Simulation summary

thermal ALD of MoSi2 by sequential Mo(PF3)6, then SiCl4, then H2 exposures on Mo/Si-terminated tetragonal-phase MoSi2(110), doses: 10 Pa for 2 s then 100 Pa for 10 s then 100 Pa for 10 s, with 5 s purges | a mean-field microkinetic model on RPBE//rev-vdW-DF2 (worse than guessing on published processes) (remark: this model missed its lab check; some by-products' volatility is assumed; no growth of MoSi2; that may be false, as this functional puts deposition too far uphill) | net Mo growth per cycle (100 °C) 0.00 atoms/nm² | net Si growth per cycle (100 °C) -0.10 atoms/nm² | net Mo growth per cycle (200 °C) 0.00 atoms/nm² | net Si growth per cycle (200 °C) 0.00 atoms/nm² | net Mo growth per cycle (300 °C) 0.00 atoms/nm² | net Si growth per cycle (300 °C) 0.00 atoms/nm²